With HSE06, we obtain for PtScMg (P2₁/m) an average DOS within approximately ±0.4 eV of the Fermi level of 0.455 states/eV per atom. Calculations on FeMnCa₄N₄ (Cm) with AM05 (remark: not the ground state) yield an average DOS within approximately ±0.4 eV of the Fermi level of 0.498 states/eV per atom, a spin polarization ratio near the Fermi energy of 22.19 % and a max. atomic spin moment ms of 1.611 μB. Calculations on ordered MnFe₂Al₁.₅In₁.₅ (I4/mmm) with r2SCAN yield an average DOS within approximately ±0.4 eV of the Fermi level of 0.530 states/eV per atom, a spin polarization ratio near the Fermi energy of -44.86 % and a max. atomic spin moment ms of 3.491 μB. With HSE06, we obtain for ordered Ta₄Al₀.₅Ga₀.₅Ge (P422) (+1.2% biaxial strain in the (001) plane) an average DOS within approximately ±0.4 eV of the Fermi level of 0.438 states/eV per atom and an average of the two in-plane principal stresses (tension taken as positive) of 4.835 GPa.